Computed values

[DFT (PBE)] Zr8N8Cl6IBr, sheet (remark: doubtful): electron affinity = 4.72 eV
[PBE+D3(BJ)] trigonal Sn2S2SeTe [P3m1, No. 156], neutral sulfur antisite on the tin site (next to 3 Se and 3 Te), 24-atom supercell, -0.75% in-plane biaxial strain, (0001)-oriented in the ordered crystal's frame, pure-element reservoirs: formation energy = 1.22 eV
[HSE06@PBE] rhombohedral CsGeCl3 [R3m], (11-20) surface, 11.6 Å film: calculated smallest direct gap = 3.630 eV
[DFT (PBE)] AgCuAu2Sn2 [Cmcm]: density of states within about 0.4 eV of the Fermi level = 0.338 states/eV per atom
[PW91] bcc Fe [Im-3m], (111) surface, 7.3 Å film: work function = 3.40 eV [expt.: work function = 4.81 eV (bcc, single crystal, (111) face, photoemission)]
[DFT (PBEsol)] alpha-alane (AlH3), (11-20)-oriented surface, film 4.4 angstroms in thickness: electron affinity = 3.43 eV
[DFT (PBE)] TaNbC, (11-20) film, about 9 Å thick, with Hf for the outermost Ta: work function = 3.21 eV
[DFT (PBE)] cubic Pb4Te3S [Pm-3m, No. 221]: shear modulus (Hill average) = 24.79 GPa, Young's modulus (Hill average) = 61.84 GPa, Poisson's ratio (Hill average) = 0.247, longitudinal speed of sound in a polycrystal = 3.101 km/s, transverse speed of sound in a polycrystal = 1.797 km/s, elastic Debye temperature = 184.0 K
[DFT (PBE)] CoGe2 [P-3m1], (10-10) surface, 10.5 Å film: density of states within about 0.2 eV of the Fermi level = 0.751 states/eV per atom
[DFT (PBEsol)] trigonal InCu2ScO4 [P-3m1, No. 164], neutral vacancy on the indium sublattice, (0001)-oriented, in-plane biaxial strain of -1%, supercell size 32 atoms: net spin moment of the cell = 3 μB, largest spin moment on one atom = 0.216 μB
[DFT (PBEsol)] monoclinic PdPtSi2 [P21/m, No. 11], (010)-oriented surface, film 3.6 angstroms in thickness: work function = 4.94 eV
[revPBE] trigonal CoLuTeSe [P3m1, No. 156]: calculated band gap = 0.00 eV